PBEsol gives Fe_C in 4H-SiC (No. 186) (4H polytype, quasi-cubic (k) C site, q = +1, 1 unpaired electron, Fe relaxed off-site into an interstitial-plus-vacancy-like configuration) (remark: from a small supercell, whose images affect the defect strongly) an on-site force constant of Fe (softest direction) of 9.0 eV/Å², an on-site force constant of Fe (intermediate direction) of 21.2 eV/Å² and an on-site force constant of Fe (stiffest direction) of 26.2 eV/Å².